compound & symmetry & functional & result \\
\hline
V3Rb2CsF12 & P-1, triclinic & r2SCAN+U shifted to the HSE06 gap & photon energy at which the direct absorption coefficient reaches 1 μm⁻¹ 3.34 eV; calculated absorption onset energy minus bandgap 0.01 eV; photon energy at which the direct absorption coefficient reaches 10 μm⁻¹ 6.82 eV; α_dir(589 nm) 0.00 per μm; theoretical maximum power conversion efficiency of a 0.5 μm thick solar cell from direct absorption 1.5 % \\
SnIn2Rh2NiLa3 & Amm2, orthorhombic & r2SCAN & orbital-resolved DOS at EF for Sn 5s (eV⁻¹ per Sn atom) 0.021; orbital-resolved DOS at EF for Sn 5p (eV⁻¹ per Sn atom) 0.51 \\
IrNiF6 & R-3, rhombohedral & r2SCAN+U & avg. Bader vol. (Ni) 8.7 Å^3; avg. Bader vol. (Ir) 12.0 Å^3; avg. Bader vol. (F) 12.7 Å^3 \\
Ti5Ru & P4/mmm & r2SCAN & second-order elastic constant C11 256 GPa; second-order elastic constant C12 72.8 GPa; second-order elastic constant C13 98.6 GPa; second-order elastic constant C33 159 GPa; second-order elastic constant C44 69.8 GPa; second-order elastic constant C66 46.3 GPa \\